First-principles data

Task: estimate the PBEsol result for β-Si$_{3}$N$_{4}$ (uniaxially strained by -1% along [0001]).
Answer: mean transverse strain 0.187 %

Task: estimate the PBEsol result for AlCo$_{2}$Ta (P4/mmm, #123) (non-spin-polarized).
Answer: volume 12.7 Å³ per atom

Q: What does SCAN give for FeBi$_{2}$ScO$_{6}$ (R3, #146)?
A: The hole mass (harmonic mean over directions) is 1.714 m_e and the largest spin moment on one atom is 4.100 μB.

Task: estimate the PBE+U result for Cr$_{5}$Ca$_{6}$O$_{15}$ (P1, #1).
Answer: energy of formation -2.70 eV per atom

Task: estimate the optB88-vdW result for WSnS2Se2 (Cm) (remark: doubtful: it includes the strain energy of another functional's geometry).
Answer: energy of formation -0.30 eV per atom

Task: estimate the PBEsol result for GaLi$_{2}$PTe (P4/mmm, #123).
Answer: bulk modulus 42 GPa

Task: estimate the r2SCAN result for Zn$_{3}$CdS$_{2}$Te$_{2}$ (Cmm2, #35).
Answer: calculated band gap 1.16 eV

Q: What does MACE-MPA-0 (machine-learned potential) give for Ge$_{2}$Si$_{3}$C$_{3}$Sn$_{2}$ (R3m, #160)?
A: The volume is 17.2 Å³ per atom.